| Crystal | Symmetry | Case | Theory | Result |
|---|---|---|---|---|
| Al2InO6Sc | P2_1/c, No. 14 | (001) biaxial strain, ε = +1% | r2SCAN meta-GGA | E_strain 1.947 meV atom⁻¹; half-trace of the in-plane stress tensor (compression negative) 2.805 GPa |
| SnSiO4 | Cmmm | +1.5% shear strain between [010] and [100] | rigid-ion Morse (force field) | E_strain 0.750 meV atom⁻¹; shear stress 1.570 GPa |
| Pb2SSe | - | sheet, +4% uniaxial strain along a shortest lattice vector | MACE-MPA-0 (machine-learned potential) | E_strain 6.355 meV atom⁻¹; uniaxial membrane stress (negative in compression) 1.078 N/m |
| Mg2ZnO3 | P3m1 | -2.4% biaxial strain in the (0001) plane | rigid-ion Morse (force field) | E_strain 6.870 meV atom⁻¹; half-trace of the in-plane stress tensor (compression negative) -4.082 GPa |
| Mg4TiSnO8 | F-43m | +1.5% shear strain between [110] and [001] | CHGNet 0.3.0 (machine-learned potential) | E_strain 0.411 meV atom⁻¹; shear stress 0.797 GPa |
| Mo5Ta | P2/m, No. 10 | -1.5% [010] uniaxial strain | SevenNet-l3i5 (machine-learned potential) | E_strain 1.645 meV atom⁻¹; uniaxial stress σ (positive in tension) -2.147 GPa |
| tetragonal Ba2CoO7Si2 | - | shear strain of +1.5% between the [110] and [001] directions | rigid-ion Morse (force field) | E_strain 0.419 meV atom⁻¹; shear stress 0.570 GPa |
| B2Fe | Pnma, No. 62 | (010) biaxial strain, ε = -2% | PET-OMat-S+D3(BJ) (machine-learned potential) | E_strain 12.24 meV atom⁻¹; half-trace of the in-plane stress tensor (compression negative) -14.46 GPa |
| Ba8Sb4OH2 | I4/mmm | +2.4% biaxial strain in the (001) plane | PET-OMat-S (machine-learned potential) | E_strain 8.370 meV atom⁻¹; half-trace of the in-plane stress tensor (compression negative) 1.478 GPa |
| ordered Ge0.5Si0.5O2 | Cmmm, No. 65 | +0.75% [100] uniaxial strain | DFT (PBEsol) | E_strain 0.615 meV atom⁻¹; uniaxial stress σ (positive in tension) 3.569 GPa |
| Sn5Ge | Cm | +3.6% biaxial strain in the (010) plane | DFT (PBEsol) | E_strain 17.16 meV atom⁻¹; half-trace of the in-plane stress tensor (compression negative) 2.226 GPa |
| Co6Fe5Ti | P2/m, No. 10 | shear strain of +1.5% between the [001] and [010] directions | MACE-MPA-0 (machine-learned potential) | E_strain 1.110 meV atom⁻¹; shear stress 1.985 GPa |
| tetragonal BaTiO3 | P4mm | -0.8% uniaxial strain along [001] | DFT (PBE) | E_strain 0.205 meV atom⁻¹; uniaxial stress σ (positive in tension) -0.443 GPa |
| TiSn3S4Se4 | Cm | +3% uniaxial strain along [100], other dimensions held | r2SCAN meta-GGA | E_strain 5.284 meV atom⁻¹; uniaxial stress σ (positive in tension) 2.320 GPa |
| hexagonal diamond Si | - | +0.5% [1-100] uniaxial strain | PET-OMat-S (machine-learned potential) | E_strain 0.285 meV atom⁻¹; uniaxial stress σ (positive in tension) 0.864 GPa |
| HfO5W | Pmm2, No. 25 | (001) biaxial strain, ε = +2% | DFT (PBEsol) | E_strain 15.01 meV atom⁻¹; half-trace of the in-plane stress tensor (compression negative) 8.552 GPa |
| Hf3TiS8 | - | sheet, -2% biaxial strain in its plane | DFT (PBEsol) | E_strain 9.344 meV atom⁻¹; average in-plane stress (tensile positive) -2.155 N/m |
| rhombohedral BiFeO3 | - | -3% [1-100] uniaxial strain | CHGNet 0.3.0 (machine-learned potential) | E_strain 4.014 meV atom⁻¹; uniaxial stress σ (positive in tension) -3.280 GPa |
| Ba2TiSnO6 | P4/mmm | -2% biaxial strain in the (001) plane | PET-OMAD-S (machine-learned potential) | E_strain 11.24 meV atom⁻¹; half-trace of the in-plane stress tensor (compression negative) -7.059 GPa |
| ordered Hf0.25Ti0.75O2 | Cmmm, No. 65 | +1.5% [010] uniaxial strain | PET-OMat-S (machine-learned potential) | E_strain 2.872 meV atom⁻¹; uniaxial stress σ (positive in tension) 5.405 GPa |
| C2SiTi | P6_3mc, No. 186 | -1.5% [1-100] uniaxial strain | SevenNet-l3i5 (machine-learned potential) | E_strain 1.592 meV atom⁻¹; uniaxial stress σ (positive in tension) -2.833 GPa |
| CuMo9NiPt | P4mm, No. 99 | +2.4% biaxial strain in (001), no Poisson relaxation | MACE-MPA-0 (machine-learned potential) | E_strain 25.18 meV atom⁻¹; half-trace of the in-plane stress tensor (compression negative) 10.55 GPa |
| Zn5S2Se3 | I-4m2 | +1.5% biaxial strain in the (100) plane | Stillinger-Weber (force field) | E_strain 3.737 meV atom⁻¹; half-trace of the in-plane stress tensor (compression negative) 1.825 GPa |
| Ba2ZrTiO6 | P4/mmm | +2% uniaxial strain along [001], other dimensions held | r2SCAN meta-GGA | E_strain 4.609 meV atom⁻¹; uniaxial stress σ (positive in tension) 5.666 GPa |